First-principles data

At the DFT (r2SCAN) level, tetragonal CaAu5Zn in I-4m2, tetragonal shows an atomic volume of 18.9 Å³ per atom.

According to DFT (r2SCAN), hexagonal KPuO2 in P63/mmc, hexagonal has a nearest-neighbour Pu–O distance of 2.39 Å and a nearest-neighbour K–O distance of 2.83 Å.

According to DFT (r2SCAN), monoclinic MnRuAs4 in P2/m, monoclinic has a d(log moment)/d(log volume) of 1.96 and a modulus of hydrostatic compression of 94.6 GPa.

At the DFT (r2SCAN) level, orthorhombic Ca3Ga3Si2 in Cmcm, orthorhombic shows a 4s orbital population per Ga atom (occupied states) of 1.2, an EF-referenced center of mass of the occupied Ga 4s partial DOS of -7.07 eV, a 4p orbital population per Ga atom (occupied states) of 2.7, an EF-referenced center of mass of the occupied Ga 4p partial DOS of -2.99 eV, a 3p orbital population per Si atom (occupied states) of 3.4 and an EF-referenced center of mass of the occupied Si 3p partial DOS of -3.08 eV.

At the DFT (r2SCAN) level, tetragonal CaIrAl5 in P4/mmm, tetragonal shows a reflectance (λ = 450 nm) of 50 %, a reflectance (λ = 550 nm) of 64 %, a reflectance (λ = 633 nm) of 60 % and a reflectance (λ = 650 nm) of 59 %.

According to r2SCAN shifted to the HSE06 gap, tetragonal MgCdSi2As4 in I-4, tetragonal has a computed E_onset − Eg of 0.23 eV, an absorption threshold for vertical transitions at α = 10 μm⁻¹ of 2.70 eV, a linear absorption coefficient (direct transitions, 589 nm) of 0.89 per μm and an ideal PCE at 0.5 μm absorber thickness (direct transitions only) of 19.1 %.

According to DFT (r2SCAN), orthorhombic YFeGe2 in Pnma, orthorhombic has an antiferromagnetic ordering temperature of 680 K, a TMF of 1080 K, an asymptotic Curie temperature of 665 K, a spin-wave bandwidth of 363 meV, a maximum spin-wave velocity of 41 km s⁻¹ and a spin-wave velocity along the slowest direction of 29 km s⁻¹.

According to DFT (r2SCAN), orthorhombic Pd8In2Ga in Immm, orthorhombic has a 4d orbital population per Pd atom (occupied states) of 9.4, an EF-referenced center of mass of the occupied Pd 4d partial DOS of -2.68 eV, a 5s orbital population per In atom (occupied states) of 1.1, an EF-referenced center of mass of the occupied In 5s partial DOS of -6.21 eV, a 5p orbital population per In atom (occupied states) of 1.9 and an EF-referenced center of mass of the occupied In 5p partial DOS of -3.60 eV.

At the r2SCAN+rVV10 level, trigonal NaTlTeBr6 in P-31c, trigonal shows an atomic volume of 34.9 Å³ per atom.

According to DFT (r2SCAN), Ni2IrGa3 in P4/mmm has an atomic volume of 12.6 Å³ per atom.

According to r2SCAN+rVV10, monoclinic Cs2PaU2S6 in C2/m, monoclinic has a nearest-neighbour Pa–S distance of 2.75 Å, a nearest-neighbour U–S distance of 2.81 Å and a nearest-neighbour Cs–S distance of 3.50 Å.

According to DFT (r2SCAN), monoclinic SrTe3O8 in C2/c, monoclinic has a computed Eg^dir (with SOC) of 3.08 eV.